DFT results

Within LDA (VWN), Y2IrNi3 [R-3m] is found to have an average DOS within approximately ±0.2 eV of the Fermi level of 0.922 states/eV per atom. HfAl2Mn3 [P4/mmm] (+1.8% shear strain between [100] and [001]) was studied in AM05, where its average DOS within approximately ±0.2 eV of the Fermi level equals 1.054 states/eV per atom, its DOS spin polarization near EF equals -38.04 % and its highest spin magnetic moment among all atomic sites equals 2.777 μ_B. InSc2Te2Y [P4mm] was studied in HSE, where its average DOS within approximately ±0.2 eV of the Fermi level equals 0.654 states/eV per atom. Within DFT-LDA, CGe3Sn2 [P3m1] ((10-10)-plane biaxial strain: +2.4%, cell clamped out of plane) is found to have an average DOS within approximately ±0.2 eV of the Fermi level of 0.121 states/eV per atom. Within HSE, Sb2Sc3Se [P-3m1] (remark: doubtful: the k-mesh, or the interpolation on it, may be too coarse) is found to have an average DOS within approximately ±0.2 eV of the Fermi level of 0.294 states/eV per atom. Within HSE, Y3Al [Pm-3m] is found to have an average DOS within approximately ±0.2 eV of the Fermi level of 0.926 states/eV per atom and an average vF of 4.135 10⁵ m/s. HfS2SnTe2 [P3m1] was studied in rVV10, where its average DOS within approximately ±0.2 eV of the Fermi level equals 0.300 states/eV per atom, its Hill shear modulus equals 10.41 GPa, its Young's modulus (Voigt–Reuss–Hill average) equals 28.14 GPa, its C11 equals 77.22 GPa, its C12 equals 33.77 GPa and its C13 equals 13.94 GPa. IrRh3 [P4/mmm] was studied in GGA-PBEsol, where its average DOS within approximately ±0.2 eV of the Fermi level equals 1.150 states/eV per atom, its average vF equals 5.006 10⁵ m/s, its ħω_p (directional average) equals 9.048 eV, its ωp (basal plane) equals 9.186 eV, its ħω_p,c equals 8.764 eV and its mean ρ0 × λ over crystal directions equals 3.964 10⁻¹⁶ Ω m².